oxygen-deficient, yttrium-doped ZrO$_2$ in the tetragonal P42/nmc structure (compensating vacancies on 1.56% of O sites, dopants on 6.25% of cation sites and filling one by one the adjacent cation layers stacked along b of the polar cell), stress-free, Zr30Y2O63 cell
functional: r2SCAN+rVV10
mean Born effective charge on Y atoms: 4.01 e
mean Born effective charge on Zr atoms: 5.42 e
mean Born effective charge on O atoms: -2.71 e

P42/nmc-phase Hf$_{0.5}$Zr$_{0.5}$O$_2$ whose cation sites are 12.5% Y and whose O sites are 3.12% vacant, the vacancies compensating the dopant, clamped to the polar phase's (111) plane at -2% biaxial strain, in its own lowest orientation, one quasi-random Hf14Zr14Y4O62 cell
functional: r2SCAN+rVV10
mean Born effective charge on Y atoms: 3.97 e
mean Born effective charge on Hf atoms: 5.23 e
mean Born effective charge on Zr atoms: 5.34 e
mean Born effective charge on O atoms: -2.64 e